compound & symmetry & experimental value & functional & remark & result \\
\hline
RbHfTiN₃ & Cmcm & - & r2SCAN shifted to the HSE06 gap & - & refractive index at long wavelengths 2.63; electronic permittivity 6.91; refractive index at 589 nm 3.01; birefringence at long wavelengths 0.018; birefringence at 589 nm 0.307; onset of direct absorption at 1 per μm 2.04 eV \\
Pb4SeS3 & Cmmm & - & r2SCAN+rVV10 shifted to the HSE06 gap & - & refractive index at long wavelengths 3.80; electronic permittivity 14.5; refractive index at 589 nm 4.72; birefringence at long wavelengths 0.003; birefringence at 589 nm 0.010; onset of direct absorption at 1 per μm 0.94 eV \\
moëloite (Pb₆Sb₆S₁₇) & - & - & r2SCAN shifted to the HSE06 gap & - & refractive index at long wavelengths 3.17; electronic permittivity 10.1; refractive index at 589 nm 3.85; birefringence at long wavelengths 0.370; birefringence at 589 nm 0.563; onset of direct absorption at 1 per μm 2.09 eV \\
C2H16B9N & P21 & - & r2SCAN+rVV10 shifted to the HSE06 gap & - & refractive index at long wavelengths 1.81; electronic permittivity 3.26; refractive index at 589 nm 1.85; birefringence at long wavelengths 0.247; birefringence at 589 nm 0.286; Abbe number 26 \\
ZnFe2Cl8 & C2/m & - & r2SCAN+U+rVV10 shifted to the HSE06 gap & - & refractive index at long wavelengths 1.87; electronic permittivity 3.50; refractive index at 589 nm 1.95; birefringence at long wavelengths 0.140; birefringence at 589 nm 0.181; Abbe number 14 \\
CaLaFeMoO₆ & Pc & - & r2SCAN+U shifted to the HSE06 gap & - & refractive index at long wavelengths 2.51; electronic permittivity 6.30; refractive index at 589 nm 1.99; birefringence at long wavelengths 0.127; birefringence at 589 nm 0.485; onset of direct absorption at 1 per μm 1.33 eV \\
Na₄V₂O₇ & C2/m & - & r2SCAN shifted to the HSE06 gap & - & refractive index at long wavelengths 1.79; electronic permittivity 3.22; refractive index at 589 nm 1.84; birefringence at long wavelengths 0.110; birefringence at 589 nm 0.115; Abbe number 26 \\
cubic antiperovskite Ca₃AsN & - & - & r2SCAN shifted to the HSE06 gap & - & refractive index at long wavelengths 2.70; electronic permittivity 7.30; refractive index at 589 nm 3.05; onset of direct absorption at 1 per μm 1.53 eV; calculated onset above band gap 0.04 eV; onset of direct absorption at 10 per μm 2.55 eV \\
C₁₀H₁₁F₃O₂S & P2₁ & - & r2SCAN+rVV10 shifted to the HSE06 gap & - & refractive index at long wavelengths 1.68; electronic permittivity 2.81; refractive index at 589 nm 1.71; birefringence at long wavelengths 0.118; birefringence at 589 nm 0.130; Abbe number 30 \\
Ba2SnTe2Se2 & P21/m & - & r2SCAN+rVV10 shifted to the HSE06 gap & - & refractive index at long wavelengths 2.58; electronic permittivity 6.64; refractive index at 589 nm 2.94; birefringence at long wavelengths 0.214; birefringence at 589 nm 0.590; onset of direct absorption at 1 per μm 1.74 eV \\
LiPr₂AgO₂Se₂ & P4̄m2 & - & r2SCAN shifted to the HSE06 gap & - & refractive index at long wavelengths 2.42; electronic permittivity 5.84; refractive index at 589 nm 2.56; birefringence at long wavelengths 0.057; birefringence at 589 nm 0.078; Abbe number 12 \\
WO₂F & Pc & - & r2SCAN+U shifted to the HSE06 gap & - & refractive index at long wavelengths 3.69; electronic permittivity 13.6; refractive index at 589 nm 1.20; birefringence at long wavelengths 1.613; birefringence at 589 nm 0.748; onset of direct absorption at 1 per μm 0.57 eV \\
SnO(SO₄) & C2/c & - & r2SCAN shifted to the HSE06 gap & - & refractive index at long wavelengths 1.69; electronic permittivity 2.86; refractive index at 589 nm 1.71; birefringence at long wavelengths 0.059; birefringence at 589 nm 0.062; Abbe number 54 \\
Na₂MnGeSe₄ & I4̄ & - & r2SCAN+rVV10 shifted to the HSE06 gap & - & refractive index at long wavelengths 2.28; electronic permittivity 5.20; refractive index at 589 nm 2.46; birefringence at long wavelengths 0.112; birefringence at 589 nm 0.114; onset of direct absorption at 1 per μm 2.49 eV \\
C₄H₉N₄Sb & P1̄ & - & r2SCAN+rVV10 shifted to the HSE06 gap & - & refractive index at long wavelengths 1.80; electronic permittivity 3.25; refractive index at 589 nm 1.85; birefringence at long wavelengths 0.268; birefringence at 589 nm 0.295; Abbe number 23 \\
AgAlSiO₄ & R3c & - & r2SCAN shifted to the HSE06 gap & - & refractive index at long wavelengths 1.50; electronic permittivity 2.26; refractive index at 589 nm 1.52; birefringence at long wavelengths 0.013; birefringence at 589 nm 0.015; Abbe number 54 \\
barium metastannate & C2/c & BaSnO3 (Pm-3m): refractive index = 2.07; BaSnO3 (cubic perovskite, Pm-3m): electronic permittivity = 3.39 (single crystal) & r2SCAN shifted to the HSE06 gap & - & refractive index at long wavelengths 1.88; electronic permittivity 3.52; refractive index at 589 nm 1.91; birefringence at long wavelengths 0.042; birefringence at 589 nm 0.045; Abbe number 36 \\
MnInCrO4 & Imma & - & r2SCAN+U shifted to the HSE06 gap & - & refractive index at long wavelengths 2.03; electronic permittivity 4.12; refractive index at 589 nm 2.09; birefringence at long wavelengths 0.011; birefringence at 589 nm 0.015; Abbe number 25 \\
Rb₃Pm₂ScTe₆ & C2/m & - & r2SCAN+rVV10 shifted to the HSE06 gap & - & refractive index at long wavelengths 2.53; electronic permittivity 6.39; refractive index at 589 nm 2.92; birefringence at long wavelengths 0.192; birefringence at 589 nm 0.402; onset of direct absorption at 1 per μm 2.48 eV \\
LiCa₇Ge₃H₃ & Pnma & - & r2SCAN shifted to the HSE06 gap & - & refractive index at long wavelengths 3.29; electronic permittivity 10.8; refractive index at 589 nm 4.17; birefringence at long wavelengths 0.157; birefringence at 589 nm 0.556; onset of direct absorption at 1 per μm 1.42 eV \\
Li₃CrH₂O₂ & Cmmm & - & r2SCAN shifted to the HSE06 gap & - & refractive index at long wavelengths 1.92; electronic permittivity 3.68; refractive index at 589 nm 1.96; birefringence at long wavelengths 0.082; birefringence at 589 nm 0.093; Abbe number 30 \\
SrCaF₄ & P4/mmm & - & r2SCAN shifted to the HSE06 gap & - & refractive index at long wavelengths 1.46; electronic permittivity 2.14; refractive index at 589 nm 1.47; birefringence at long wavelengths 0.001; birefringence at 589 nm 0.001; Abbe number 110 \\
K3Er2SbTe6 & C2/m & - & r2SCAN+rVV10 shifted to the HSE06 gap & - & refractive index at long wavelengths 2.78; electronic permittivity 7.74; refractive index at 589 nm 3.28; birefringence at long wavelengths 0.279; birefringence at 589 nm 0.560; onset of direct absorption at 1 per μm 2.61 eV \\
Sr₄Ga₂O₇ & P2₁/c & - & r2SCAN shifted to the HSE06 gap & - & refractive index at long wavelengths 1.80; electronic permittivity 3.23; refractive index at 589 nm 1.82; birefringence at long wavelengths 0.011; birefringence at 589 nm 0.011; Abbe number 41 \\
SrCuSbS₃ & P2₁/m & - & r2SCAN shifted to the HSE06 gap & - & refractive index at long wavelengths 2.84; electronic permittivity 8.09; refractive index at 589 nm 3.18; birefringence at long wavelengths 0.145; birefringence at 589 nm 0.238; onset of direct absorption at 1 per μm 2.32 eV \\
Na₃PuBr₇ & Cm & - & r2SCAN+rVV10 shifted to the HSE06 gap & - & refractive index at long wavelengths 1.88; electronic permittivity 3.55; refractive index at 589 nm 2.01; birefringence at long wavelengths 0.050; birefringence at 589 nm 0.218; onset of direct absorption at 1 per μm 1.63 eV \\
MnGeF₆ & P2₁/c & - & r2SCAN+U shifted to the HSE06 gap & - & refractive index at long wavelengths 1.44; electronic permittivity 2.08; refractive index at 589 nm 1.45; birefringence at long wavelengths 0.001; birefringence at 589 nm 0.002; Abbe number 76 \\
Tb₃Ga₅O₁₂ & Ia3̄d & refractive index = 1.954 (garnet, single crystal, at 1064 nm) & r2SCAN shifted to the HSE06 gap & 4f levels left out & refractive index at long wavelengths 1.90; electronic permittivity 3.61; refractive index at 589 nm 1.93; Abbe number 49; onset of direct absorption at 1 per μm 5.26 eV; calculated onset above band gap 0.00 eV \\
KNdTe₂ & R3̄m & - & r2SCAN+rVV10 shifted to the HSE06 gap & - & refractive index at long wavelengths 2.50; electronic permittivity 6.26; refractive index at 589 nm 2.83; birefringence at long wavelengths 0.181; birefringence at 589 nm 0.333; onset of direct absorption at 1 per μm 2.69 eV \\
BaSrGe & Pnma & - & r2SCAN shifted to the HSE06 gap & - & refractive index at long wavelengths 3.87; electronic permittivity 15.0; refractive index at 589 nm 3.78; birefringence at long wavelengths 0.316; birefringence at 589 nm 0.854; onset of direct absorption at 1 per μm 0.37 eV \\
KMn₄(PO₄)₃ & Pnma & - & r2SCAN+U shifted to the HSE06 gap & - & refractive index at long wavelengths 1.65; electronic permittivity 2.71; refractive index at 589 nm 1.66; birefringence at long wavelengths 0.010; birefringence at 589 nm 0.011; Abbe number 59 \\
tellurium disulfide & C2 & - & r2SCAN+rVV10 shifted to the HSE06 gap & - & refractive index at long wavelengths 2.97; electronic permittivity 8.80; refractive index at 589 nm 3.52; birefringence at long wavelengths 0.753; birefringence at 589 nm 0.992; onset of direct absorption at 1 per μm 2.23 eV \\